DFT results

CH3CH2I* → CH3CHI* + H* on Mo(110) precovered with 4.5 N(CH3)2/nm², simulation cell of 1.12 nm² in the surface plane
functional: rev-vdW-DF2
remark: this method missed its lab check on clean surfaces' barriers; the layer rearranges into a higher form than its reference, and a lower one may exist; a reactant or product has no intact minimum; further bonds break past the saddle
energy of the transition state relative to the gas-phase reactant: 1.28 eV

the reaction Ru(PhEt)(chd)* → Ru(PhEt)* + chd* on Ru(0001) precovered with 7.5 O per nm², 1.59 nm² cell, PhEt: ethylbenzene, chd: 1,3-cyclohexadiene
functional: rev-vdW-DF2
remark: this method missed its lab check on clean surfaces' barriers; the path may rise further; any barrier to entering the layer is left out; only an estimate, as no saddle converged
energy of the transition state relative to the gas-phase reactant: -0.24 eV